{"formula": "C15 CaPd2", "sg": "Fd-3m", "xc": "GGA-PBE", "atomic volume [Å3/atom]": 19.4}